Calculations on iron boride (Fe4B3) (C2/c) with DFT (PBEsol) yield a D(E) averaged from about 0.4 eV below to about 0.4 eV above E_F of 0.684 states/eV per atom, a spin polarisation of the electronic states near the Fermi level of -31.00 % and a max. atomic spin moment m_s of 1.712 μB.
Calculations on Ba2SrY3Ag3Sn3 (Imm2) with optPBE-vdW yield a D(E) averaged from about 0.4 eV below to about 0.4 eV above E_F of 0.603 states/eV per atom.
Calculations on intermetallic CoRh6Pd (P4/mmm) with HSE06 hybrid DFT yield a D(E) averaged from about 0.4 eV below to about 0.4 eV above E_F of 0.806 states/eV per atom, a spin polarisation of the electronic states near the Fermi level of -21.22 % and a max. atomic spin moment m_s of 2.473 μB.
Calculations on nickel aluminum gallium silicide (Ni6AlGaSi4) (P6/mmm) with r2SCAN+rVV10 yield a D(E) averaged from about 0.4 eV below to about 0.4 eV above E_F of 0.340 states/eV per atom.
Calculations on Sn3Ta2SSe9 (P3m1) with rev-vdW-DF2 yield a D(E) averaged from about 0.4 eV below to about 0.4 eV above E_F of 0.303 states/eV per atom.
With MS1, we obtain for AgInSe2 (Imma) a D(E) averaged from about 0.4 eV below to about 0.4 eV above E_F of 0.257 states/eV per atom.
With r2SCAN+D3(BJ)+SOC, we obtain for La5Cd2Sn (I4/mcm) a D(E) averaged from about 0.4 eV below to about 0.4 eV above E_F of 1.138 states/eV per atom.
Calculations on RhCu4Al7 (Cmm2) (at 16 GPa) with r2SCAN meta-GGA yield a D(E) averaged from about 0.4 eV below to about 0.4 eV above E_F of 0.284 states/eV per atom.
Calculations on intermetallic Sc6Ru4CuAu (I4/mmm) (+4.5% shear deformation between [100] and [001]) with DFT-LDA yield a D(E) averaged from about 0.4 eV below to about 0.4 eV above E_F of 0.511 states/eV per atom.
Calculations on Sc4SbTe3 (Fmmm) with MS-B86bl yield a D(E) averaged from about 0.4 eV below to about 0.4 eV above E_F of 0.608 states/eV per atom.
With r2SCAN meta-GGA, we obtain for Mo4Ag3O12 (Im-3) a D(E) averaged from about 0.4 eV below to about 0.4 eV above E_F of 0.216 states/eV per atom.
With DFT (PBEsol), we obtain for intermetallic CoPt2Ni9 (P-3m1) (+1% equibiaxial strain in (0001)) a D(E) averaged from about 0.4 eV below to about 0.4 eV above E_F of 1.450 states/eV per atom, a spin polarisation of the electronic states near the Fermi level of -59.27 %, a max. atomic spin moment m_s of 1.893 μB, an energy relative to the unstrained structure of 3.264 meV atom⁻¹ and an avg. in-plane stress (+ = tension) of 4.502 GPa.